vdW-DF2 predicts that SF4 adsorbed at the bare (100) facet of TiN (coverage 0.86 per nm², reacted: split into SF (on Ti) and 3 × F (on Ti), 3 S-F bonds opened) has a length of the shortest adsorbate-to-surface F-Ti bond of 1.82 Å.
r2SCAN+rVV10 predicts that XeF2 on clean anatase TiO2(101) (adsorbed as the whole molecule, 0.86 per square nanometre) (remark: at best metastable, as a reacted form is lower in r2SCAN+rVV10) has a length of the shortest adsorbate-to-surface F-Ti bond of 2.17 Å and a maximum change in Xe–F bond length upon adsorption of 0.081 Å.
rev-vdW-DF2 gives MoF6 adsorbed on bare TiSi2(001), Strukturbericht type C54 (adsorbed as the whole molecule, 0.64 per square nanometre) (remark: the slab relaxes otherwise than in r2SCAN+rVV10; partly dissociated, with a bond stretched by over 18%; the thin slab distorts; the surface is metastable, as it has a lower form; at best metastable, as a reacted form is lower in r2SCAN+rVV10; a bond of the surface opens) a length of the shortest adsorbate-to-surface F-Ti bond of 1.93 Å.
rev-vdW-DF2 gives HF on the bare titanium (0001) surface (coverage 0.84 per nm², reacted: split into F (on Ti) and H (on Ti), 1 F-H bond opened) (remark: the program warned about an electronic state) a length of the shortest adsorbate-to-surface F-Ti bond of 2.08 Å.